Calculated properties

NiTe [#194], lattice fixed to that of PdTe; DFT (PBEsol); bulk modulus: 45 GPa; vs measured: unstrained NiTe (P63/mmc): bulk modulus = 103 GPa